Calculations on monoclinic K2ScUTe4 (P2/m) with r²SCAN+rVV10 yield a computed band gap Eg of 0.15 eV.

With DFT-r2SCAN, we obtain for monoclinic La8Co3Zn2 (P2/m) a computed band gap Eg of 0.00 eV.

With DFT-r2SCAN, we obtain for orthorhombic CuAuIn2S4 (Fmm2) a computed band gap Eg of 0.96 eV.

Calculations on monoclinic Sr2GeSe3 (C2/c) with DFT-HSE06 yield a computed band gap Eg of 2.81 eV.

Calculations on tetragonal Ti4Co4Si7 (I4/mmm) with DFT-HSE06 yield a computed band gap Eg of 0.00 eV.

Calculations on tetragonal Y5Rh4Pd (P4/mmm) with DFT-r2SCAN yield a computed band gap Eg of 0.00 eV.

Calculations on orthorhombic Ir3Ga2B (Pmm2) with DFT-r2SCAN yield a computed band gap Eg of 0.00 eV.

With DFT-HSE06, we obtain for tetragonal Cs2SnIBr3 (I4mm) a computed band gap Eg of 1.53 eV.

With DFT-r2SCAN, we obtain for orthorhombic RbCaZnF6 (Imma) a computed band gap Eg of 0.44 eV.

With DFT-HSE06, we obtain for orthorhombic FeGeOSe (Pca2_1) a computed band gap Eg of 1.73 eV.

With DFT-HSE06, we obtain for orthorhombic CaPd3O6 (Cmmm) a computed band gap Eg of 1.20 eV.

With DFT-HSE06, we obtain for triclinic AcFe2Cl8 (P-1) a computed band gap Eg of 1.45 eV.

Calculations on monoclinic LaBi3Ti3O12 (Pc) with DFT-HSE06 yield a computed band gap Eg of 3.88 eV.

With DFT-HSE06, we obtain for monoclinic CsUBS4 (P2_1/m) a computed band gap Eg of 2.12 eV.

With DFT-r2SCAN, we obtain for orthorhombic Y6Co2Ga (Immm) a computed band gap Eg of 0.00 eV.

With r²SCAN+U, we obtain for triclinic Li3V2(HPO4)2(PO4)2 (P1) a computed band gap Eg of 0.42 eV.

Calculations on triclinic Gd2GeO4(CO3) (P-1) with DFT-HSE06 yield a computed band gap Eg of 6.13 eV.

Calculations on orthorhombic PbCdZnO4 (Imma) with DFT-HSE06 yield a computed band gap Eg of 1.21 eV.

With r²SCAN+U, we obtain for Tm2Mn2O7 (Fd-3m) (remark: 4f levels left out) a computed band gap Eg of 1.78 eV.

With DFT-HSE06, we obtain for triclinic Na3LiWO5 (P-1) a computed band gap Eg of 5.05 eV.

Calculations on tetragonal Ca4PuSe5 (I4/mmm) with r²SCAN+rVV10 yield a computed band gap Eg of 0.00 eV.

With DFT-HSE06, we obtain for TlSc(SeO4)2 (C2/m) a computed band gap Eg of 5.10 eV.

With r²SCAN+rVV10, we obtain for K2NaZn2H5C4O14 (P21/c) a computed band gap Eg of 5.00 eV.

With DFT-HSE06, we obtain for AgAuF4 (C2/c) a computed band gap Eg of 3.18 eV.